Within r2SCAN with HSE06 band edges, the SiGe(110)/TiSb interface (remark: this method failed its lab check) is found to have a Schottky barrier Φn of 0.50 eV and a Schottky barrier Φp of 0.53 eV. the interface of InSb with HgxMg1−xTe (x = 0.25), pseudomorphic on InSb(110) was studied in HSE06+SOC (remark: this method failed a lab check: barrier for electrons), where its CBO (second layer − the first layer) equals 0.590 eV.